First-principles data

DD-PBE0 on HSE06 geometries run on gallium mononitride, manganese dopant on a gallium site complexed with a phosphorus dopant on a nitrogen site, charge +1, spin 3/2, about Cs symmetry, nucleus: Ga with 3 N at 1.92 to 1.93 Å and 1 P at 2.25 Å, 3.72 Å from the atom with the most spin, mean of 2 alike (remark: the isotropic part lacks core polarization) finished: isotropic hyperfine parameter a(⁶⁹Ga) = 12.7 MHz, b(⁶⁹Ga) (axial hf term, A∥ = a + 2b) = 1.55 MHz